At the r2SCAN+rVV10 level, a Pca2_1 HfO2 (011) slab in vacuum (12 cation layers) (polar axis c, 1×2 cell, with 1 × (O²⁻ added on the positive face and O²⁻ taken off on the negative face) per 74 Å² cell) (remark: not checked against measurements) shows a ⟨d_bond⟩ in cation layer 1 from the P+ face of 2.068 Å, a ⟨d_bond⟩ in cation layer 2 from the P+ face of 2.143 Å, a ⟨d_bond⟩ in cation layer 3 from the P+ face of 2.143 Å, a ⟨d_bond⟩ in cation layer 4 from the P+ face of 2.135 Å, a ⟨d_bond⟩ in cation layer 5 from the P+ face of 2.131 Å and a ⟨d_bond⟩ in cation layer 6 from the P+ face of 2.131 Å. At the r2SCAN+rVV10 level, a free-standing (111) film of 10 cation layers cut from polar orthorhombic (Pca21) ZrO2 (polar axis c, with 1 × (OH⁻ added on the positive face and H⁺ added on the negative face) per 46 Å² cell) (remark: not checked against measurements) shows a ⟨d_bond⟩ in cation layer 1 from the P+ face of 2.149 Å, a ⟨d_bond⟩ in cation layer 2 from the P+ face of 2.148 Å, a ⟨d_bond⟩ in cation layer 3 from the P+ face of 2.149 Å, a ⟨d_bond⟩ in cation layer 4 from the P+ face of 2.148 Å, a ⟨d_bond⟩ in cation layer 5 from the P+ face of 2.148 Å and a ⟨d_bond⟩ in cation layer 6 from the P+ face of 2.148 Å. At the r2SCAN+rVV10 level, a freestanding anatase (I41/amd) TiO2 (100) slab with 3 cation layers (bare) (remark: not checked against measurements; it may have no barrier to the lower form; only metastable) shows a mean cation–anion bond length in cation layer 1 (numbered from the surface, average of the two faces) of 1.878 Å and a mean cation–anion bond length in cation layer 2 (numbered from the surface, average of the two faces) of 1.922 Å. According to r2SCAN+rVV10, a free-standing (111) slab of monoclinic (P21/c) Hf0.5Zr0.5O2 with 5 cation layers (Hf and Zr in alternate planes, with 4 × (O added as a peroxide) on each face per 49 Å² cell) (remark: not checked against measurements) has an average bond length in cation layer 1 from the surface with the higher vacuum level of 2.142 Å, an average bond length in cation layer 2 from the surface with the higher vacuum level of 2.130 Å, an average bond length in cation layer 3 from the surface with the higher vacuum level of 2.131 Å, an average bond length in cation layer 4 from the surface with the higher vacuum level of 2.128 Å and an average bond length in cation layer 5 from the surface with the higher vacuum level of 2.153 Å. At the r2SCAN+rVV10 level, a freestanding (100)-oriented film of θ-phase Al2O3 (C2/m, 6 cation layers thick) (indexed on a 11.8 × 2.9 × 5.6 Å cell, 2×1 cell, with 1 NH3 taken up on each face per 33 Å² cell) (remark: not checked against measurements) shows a mean cation–anion bond length in cation layer 1 (numbered from the surface, average of the two faces) of 1.855 Å, a mean cation–anion bond length in cation layer 2 (numbered from the surface, average of the two faces) of 1.849 Å and a mean cation–anion bond length in cation layer 3 (numbered from the surface, average of the two faces) of 1.850 Å. According to r2SCAN+rVV10, a free-standing (110) film of 5 cation layers cut from zinc blende (F-43m) ZnO (indexed on a 4.5 × 4.5 × 4.5 Å cell, bare) (remark: not checked against measurements) has a mean cation–anion bond length in cation layer 1 (numbered from the surface, average of the two faces) of 1.876 Å, a mean cation–anion bond length in cation layer 2 (numbered from the surface, average of the two faces) of 1.968 Å and a mean cation–anion bond length in cation layer 3 (numbered from the surface, average of the two faces) of 1.975 Å.